{"compound": "low-density amorphous InGaZnO4 (5.24 g/cm³)", "system": "O atom (bonded to 1 In and 2 Ga; 3.25 Å from the defect) at an O vacancy holding one H (charge -1; as H on metal; the missing O was bonded to 2 In and 1 Ga; nearest metals In at 1.6 Å, In at 2.0 Å, In at 2.9 Å, In at 3.5 Å and Ga at 3.5 Å)", "method": "HSE06 on r2SCAN geometries", "remark": "such values missed their lab check; a learned potential made the glass; metals trap two of the electrons, and in HSE06 such forms are almost never as stable as charge +1", "quadrupole coupling C_Q of ¹⁷O [MHz]": 5.54}
{"compound": "alpha-quartz SiO2", "space_group": "P3221", "system": "As on Si's site next to C on O's site, charge 0, spin 1/2, about C1 symmetry, nucleus: O with 1 C at 1.35 Å and 1 Si at 1.64 Å, 1.35 Å from the atom with the most spin", "method": "r2SCAN on HSE06 geometries", "quadrupole coupling eQVzz/h of ¹⁷O [MHz]": -9.64, "net spin on the atom (in its Voronoi cell) [electrons]": 0.111}